We ran optB86b-vdW on r²SCAN geometries on Na migration by the vacancy mechanism in OsAl (space group Pm-3m) (on Os's site, paired with a vacancy of Os) (remark: not checked against measurements) and found that its solute–vacancy binding enthalpy at 0 K (positive when the pair is bound) is 0.37 eV. We ran RPBE on r²SCAN geometries on Ag diffusion via vacancies in iridium monosilicide (space group Pnma, no. 62) (on Ir's site, paired with a vacancy of Ir, axes b < a < c) (remark: not checked against measurements) and found that its solute–vacancy binding enthalpy at 0 K (positive when the pair is bound) is 0.04 eV. When In diffusion via vacancies in niobium trialuminide (space group I4/mmm, no. 139) (on Al's site, paired with a vacancy of Al) is calculated with PBEsol on r²SCAN geometries (remark: not checked against measurements), the solute–vacancy binding enthalpy at 0 K (positive when the pair is bound) is 0.15 eV. When Fe diffusion via vacancies in AlCTa₂ (space group P6₃/mmc, no. 194) (on Al's site, paired with a vacancy of Al) is calculated with RPBE on r²SCAN geometries (remark: not checked against measurements), the solute–vacancy binding enthalpy at 0 K (positive when the pair is bound) is -0.11 eV. We ran optB86b-vdW on r²SCAN geometries on Be migration by the vacancy mechanism in MoP (space group P-6m2) (on Mo's site, paired with a vacancy of Mo) (remark: not checked against measurements; a structure wasn't relaxed in its final electronic state) and found that its solute–vacancy binding enthalpy at 0 K (positive when the pair is bound) is 0.29 eV.